DFT results

With SevenNet-0 (machine-learned potential), we obtain for orthorhombic HgPdO2 in #53 (remark: without LO-TO splitting) a highest zone-center phonon frequency of 518 cm⁻¹. With EAM (force field), we obtain for trigonal NiAl2 in #164 (remark: doubtful: it relaxed to a cell whose proportions differ from the given one's by over 8%) a volume of 14.8 Å³ per atom. With HSE06@PBE, we obtain for tetragonal BaSrHf2O6 in #123 (+1.6% uniaxial deformation along [100]) a theoretical band gap of 5.38 eV. Calculations on trigonal Zr2NbO6 in #164 (under biaxial strain of +1% in the (0001) plane) with GGA-PBE yield a strain normal to the (0001) plane of -1.310 %. With r²SCAN, we obtain for ScTe in P63/mmc (+3% uniaxial strain along [11-20], other dimensions held) a density of states within about 0.2 eV of the Fermi level of 0.596 states/eV per atom, an energy relative to the unstrained cell of 6.373 meV/atom and a uniaxial stress, positive in tension of 2.726 GPa. Calculations on hexagonal Pd6Ge2Si in #174 (under biaxial strain of +1.5% in the (0001) plane) with GGA-PBEsol yield a theoretical band gap of 0.00 eV. With rSCAN, we obtain for monoclinic Ta2As3 in #12 (remark: doubtful: the average over energy may be far from the value at the Fermi level itself, and can even change the other way) a density of states within about 0.2 eV of the Fermi level of 0.502 states/eV per atom. With DFT-LDA, we obtain for tetragonal Ni4MnCu3 in #139 (under biaxial strain of +1.5% in the (001) plane) a density of states within about 0.2 eV of the Fermi level of 0.955 states/eV per atom, a spin polarisation near the Fermi level of -16.99 % and a largest spin moment on one atom of 3.260 μB.